| formula | system | method | remark | result |
|---|---|---|---|---|
| reaction HfCp2N* → HfCpN* + (Cp)* on Hf/N-terminated HfN(100) | - | rev-vdW-DF2 | this method missed its lab check; an adsorbate's ring lies on the surface, and has nearly left its metal | forward activation barrier from the adsorbed reactant 0.37 eV |
| bare, unpassivated (111) Cu₂O | Ga atom (in C2H6Ga; bonded to 2 C, and to 2 O of the surface) of reacted GaMe3 (split into C2H6Ga (on O) and CH3O (with O from the slab, with no bond to the surface)), coverage 0.81 per nm² | PBEsol ΔSCF on r2SCAN+rVV10 geometries | not checked against measurements; another termination may be more stable; the surface is metastable, as it has a lower form; includes a rearrangement of the slab; other products may be lower | Ga 2p3/2 XPS chemical shift vs. Ga bonded to 3 C in gas-phase TMGa -1.21 eV |